Simulation summary

1. the gas-phase ion-pair formation e⁻ + NbCl4(NHtBu) → NbCl4⁻ + NHtBu⁺ (rearranged) + e⁻: B2GP-PLYP-D3(BJ)//ωB97X-D3(BJ) (remark: not checked against measurements) Eth (thermochemical, 0 K) 5.31 eV
2. gas-phase dissociative ionization e⁻ + Y(OH)(OiPr)2 → Y(OiPr)2 + OH⁺ + 2 e⁻: PBE0-D3(BJ)//ωB97X-D3(BJ) (remark: not checked against measurements) Eth (thermochemical, 0 K) 17.99 eV